compound	symmetry	system	functional	remark	result
La₄FeIr₅ intermetallic	C2	-	DFT (r2SCAN)	-	computed band gap 0.00 eV
Al₂GeMgP₄	I4̄	-	the study of doping limits (r²SCAN, against HSE06's band edges)	-	p-type pinning energy relative to the VBM 1.12 eV; n-type dopability limit below the conduction-band minimum (CBM) 0.50 eV; minimum of the electron and hole doping limits 0.50 eV
CeNiGe3	I4mm	-	DFT-LDA	-	bulk modulus 113 GPa
Cu3Mn2Ta2O12	Pn-3	-	r²SCAN+U	-	net magnetic moment μ 0.16 μ_B/atom
InGa₃Te₄ (indium gallium telluride)	P2/m	-	r²SCAN+rVV10	-	theoretical density 5.33 g/cm³; energy relative to competing phases 9 meV per atom; cohesive energy E_c 3.13 eV per atom
SbScSi	P4/nmm	-	DFT (r2SCAN)	-	atomic volume 20.6 Å³/atom
ZnAl2GeSb4	I-42m	-	r²SCAN+rVV10	-	theoretical density 4.92 g/cm³; cohesive energy E_c 3.17 eV per atom
Zr4Sb2O	I4/mmm	-	DFT (r2SCAN)	-	atomic volume 20.2 Å³/atom
Ca2FeCrO5	Pmc21	-	r²SCAN+U	-	theoretical density 4.00 g/cm³
Ni₄Ga₄Sn intermetallic	P4/nmm	(001)-oriented surface, slab: large	RPBE	-	ΔE_H (RPBE) -0.02 eV
betaII-dilithium manganese silicate	-	-	r²SCAN+U	-	theoretical density 3.19 g/cm³; energy relative to competing phases -29 meV per atom
FGe₂₄O₇₁Si₁₁Tl	P1	-	DFT (r2SCAN)	-	net magnetic moment μ 0.00 μ_B/atom
Al₄KN₃O₂	P4̄m2	-	G0W0 from r²SCAN	-	computed QP gap at the G0W0 level 6.22 eV
TiAu₂ intermetallic	I4/mmm	no spin	DFT (r2SCAN)	-	bulk modulus 169 GPa
As₂CsKMnO₆	P2₁	-	r²SCAN+U	-	net magnetic moment μ 0.00 μ_B/atom
In12AlP13	R3	light: sun, lifetime: 1, gap: HSE06, bands: semilocal	HSE06, with r²SCAN's spin-orbit correction	-	computed absorber band gap in the cell 1.54 eV
LiZnCl₃ (lithium zinc chloride)	R3̄	-	hybrid DFT (HSE06)	-	net magnetic moment μ 0.00 μ_B/atom
Pb2LuTaO6	R3	-	hybrid DFT (HSE06)	-	computed lowest direct bandgap 4.02 eV; computed E_g (with SOC) 3.69 eV
Ga₃CrO₆ (gallium chromium oxide)	I4̄m2	-	a learned potential, on slabs that it relaxed and DFT didn't	-	Wulff-averaged surface energy from slabs optimized by a machine learning interatomic potential without DFT relaxation 1.19 J m⁻²; Wulff area fraction of the main facet family from slabs relaxed with a machine-learning potential but not with DFT 53 %; Wulff shape flatness (MLIP-relaxed slabs, no DFT relaxation) 2.06; Wulff shape elongation (MLIP-relaxed slabs, no DFT relaxation) 1; Wulff shape sphericity (MLIP-relaxed slabs, no DFT relaxation) 0.79
Ba₈SnO₆ (barium tin oxide)	Amm2	(011)-oriented surface	DFT (r2SCAN)	-	specific surface energy 0.43 J m⁻²
SSc₂Si₂SrY₂	P4/mmm	-	DFT (r2SCAN)	the magnetic order is undecided	maximum local moment m_max 0.22 μ_B; saturation magnetisation μ_0M_s 0.07 T; absolute DOS spin polarization at E_F 51 %; E(lowest non-FM order) − E(FM) 2.9 meV per magnetic atom
GaN₄PZn₂	Pc	-	hybrid DFT (HSE06)	-	computed lowest direct bandgap 4.31 eV
KGdCu₂O₄ (potassium gadolinium copper oxide)	P4/mmm	-	r²SCAN+U+rVV10	-	bulk modulus 102 GPa
Ca₂Ta₃N₆ (calcium tantalum nitride)	P3̄1m	-	DFT (r2SCAN)	-	net magnetic moment μ 0.00 μ_B/atom
ScGa₂ intermetallic	Imma	(112)-oriented surface	DFT (r2SCAN)	-	work function φ 4.07 eV
In₃Li₃Mg₂S₁₃Se₂Zn₇	P1	-	r²SCAN+rVV10	-	enthalpy of formation -1.08 eV per atom
BaLa₂₂OTe₄₇Th	P1	-	DFT (r2SCAN)	-	enthalpy of formation -1.62 eV per atom
La₂GaN₃ (lanthanum gallium nitride)	C2/c	-	DFT (r2SCAN)	-	atomic volume 15.6 Å³/atom
Nb₂S₄Sb₃	P1̄	-	r²SCAN+D4	the magnetic order is undecided	maximum local moment m_max 0.36 μ_B; saturation magnetisation μ_0M_s 0.00 T; absolute DOS spin polarization at E_F 0.00 %; E(lowest non-FM order) − E(FM) -4 meV per magnetic atom
IrSeSi	P2₁/c	-	DFT (r2SCAN)	-	enthalpy of formation -0.65 eV per atom
LiMgHf₂B₅ (lithium magnesium hafnium boride)	P3̄m1	-	DFT (r2SCAN)	-	shear modulus 72 GPa; elastic modulus (E) 172 GPa
Cs₂N₃O₆Ti₆	P2₁/c	-	DFT (r2SCAN)	-	bulk modulus 129 GPa